First-principles data

Formula; Symmetry; Theory; Remark; ΔHf [eV/atom]
PbSi2CGe2; Imm2; DFT (PBEsol); doubtful: it includes the strain energy of another functional's geometry; 0.31
TaSiC2; P3m1; DFT (PBE); -; -0.04
AuCoZrLa; Amm2; PET-OMat-S (machine-learned potential); -; -0.32
Al2NP; P-6m2; DFT-LDA; -; -0.07